DFT results

MnIn23As8Se23Br (Cm), (001) surface / r2SCAN+rVV10 (remark: may be polar) / γ_surf: 0.53 J m-2
Co48Si23C (Pm) / r2SCAN / net magnetic moment μ: 0.52 Bohr magnetons per atom
Ga2Hg6Se9(100) slab (P-4n2) / r2SCAN / γ_surf: 0.21 J m-2
RbNa11Rh6F36 (P3), (0001) surface, another cut / r2SCAN (remark: may be polar) / γ_surf: 0.20 J m-2